First-principles data

CH3CHOH_ad on the rhodium (111) facet already bearing Cp ligands at a surface density of 1.9 nm⁻², 1.57 nm² cell
functional: RPBE//rev-vdW-DF2
remark: the same calculation in rev-vdW-DF2 missed its lab check on clean surfaces; the clean surface's cell may differ in width
change in adsorption energy from the clean surface (positive if weaker): 0.25 eV